Computed values

Na2O2Zn (#14) by HSE => theoretical smallest direct gap 3.09 eV, D_calc 3.63 g/cm^3, E_compound − E_competing phases -3 meV per atom